Calculated properties

According to r2SCAN, Ti2O9P2 in P-1, triclinic has an n-type DOS effective mass of 13 m₀, an effective density of states at the conduction band edge at room temperature of 1.2e+21 cm^-3, a gap to the next-higher conduction band of 0.00 eV, an effective mass of a hole (m*_h) of 11 m₀, a m_dh* of 11 m₀ and a N_V (300 K) of 8.7e+20 cm^-3.